{"compound": "Na2BeTiO4", "space_group": "Pc", "method": "r²SCAN", "E_form [eV/atom]": -2.69}
{"compound": "LiHS", "space_group": "P4/nmm", "method": "r²SCAN", "D_calc [g/cm^3]": 1.30, "measured": "LiHS (P42/mmc): density = 1.38 g/cm³"}
{"compound": "orthorhombic AgLi3S2", "space_group": "Ibam", "system": "start: r²SCAN", "method": "GW (G₀W₀@r2SCAN)", "computed electronic band gap [eV]": 3.59}
{"compound": "trigonal Hf2N2Te", "space_group": "P-3m1", "system": "temperature: 300", "method": "Boltzmann equation in PET-MAD, on a structure that the potential relaxed and DFT didn't", "coherence fraction κC/κL at 300 K (MLIP, BTE) [%]": 1, "MLIP-BTE ratio of four-phonon to total scattering for heat-conducting modes at T = 300 K [%]": 13, "phonon mean free path at 50% cumulative lattice thermal conductivity at 300 K (BTE, machine-learning potential) [nm]": 21.4}
{"compound": "monoclinic K3P4F3", "space_group": "P2/m", "method": "r²SCAN", "magnetic moment [μB/atom]": 0.00}
{"compound": "K2BrClF2", "space_group": "Cmcm", "system": "gap: HSE06, wavelength: 532, thickness: 500", "method": "r2SCAN+rVV10 with independent particles and HSE06's gap, at long wavelengths", "static refractive index in the independent-particle approximation": 1.56, "Δn(ω→0) in the IPA": 0.486}
{"compound": "trigonal GaLaGeI", "space_group": "P-3m1", "method": "r2SCAN+D4", "E_form [eV/atom]": -0.96}
{"compound": "cubic Al7CuPt4", "space_group": "P-43m", "method": "r2SCAN, from the optical spectrum", "Drude plasma energy ħω_p [eV]": 6.13}